First-principles data

| Crystal | Symmetry | System | Functional | Remark | Substitutional energy [eV] |
|---|---|---|---|---|---|
| C8NbSi4Zr3 | Pm, #6 | P substitutional on C (PC) (site 1 of 8), 1 of 16 replaced | HSE06 hybrid DFT | doubtful: it includes the strain energy of another functional's geometry | 1.1 |
| Ga3Mg3Ru2 | P-62m, #189 | Ni substitutional on Ru (NiRu), 1 of 6 replaced | rev-vdW-DF2 | doubtful: it includes the strain energy of another functional's geometry | 0.0 |
| Ir3Ru | I4/mmm, #139 | Pt substitutional on Ir (PtIr) (site 2 of 2), 1 of 24 replaced | DFT (PBEsol) | doubtful | 0.3 |
| ordered AlAs0.5Sb0.5 | Cm, #8 | Se substitutional on Sb (SeSb) (site 1 of 3), 1 of 8 replaced | PET-MAD-S 1.6 (machine-learned potential) | - | -1.4 |